Calculated properties

| compound | system | functional | remark | passivation reaction energy (negative if exothermic) exchanging atoms with hcp Zn and α-Ga (Fermi level at mid-gap of In0.5Ga0.5As) [eV] |
|---|---|---|---|---|
| Ga dangling bond (backed by two As and one O) with Zn in place of the Ga near the interface of Al2O3 on cation-terminated In0.5Ga0.5As(001) | 0.4 Å inside In0.5Ga0.5As from interface 1, the cation-terminated top In0.5Ga0.5As (001) surface capped by Al2O3 | DFT-HSE06 | one site in one model; a hybrid's energy for a metal is a doubtful reference; not checked against measurements | -0.24 |